cubic Ta (space group Im$\bar{3}$m), $\mathrm{Br_{i}}$ diffusion, at 1 bar Br$_2$, assuming a dilute solution and no compound formation; r2SCAN+rVV10 + harmonic transition-state theory on rescaled r2SCAN geometries and vibrations (remark: not checked against measurements); log10 permeability in atoms/(m·s) at 100 °C: -41.3; log10 permeability in atoms/(m·s) at 400 °C: -15.3; log10 permeability in atoms/(m·s) at 800 °C: -3.2
the reaction CH3CH(CH3)OH* → CH3CH(CH2)OH* + H* on Ir(111) precovered with 2.9 CH2CHCH2 per nm², 1.03 nm² cell; harmonic transition-state theory on optB88-vdW//rev-vdW-DF2 (remark: the same calculation in rev-vdW-DF2 missed its lab check on clean surfaces' barriers; the layer rearranges into a higher form than its reference, and a lower one may exist; any barrier to entering the layer is left out; may be too fast, as any rise to the separated fragments isn't counted); log10(s$_r$) at 300 °C, with s$_r$ the reactive sticking coefficient without blocking by the layer: -7.6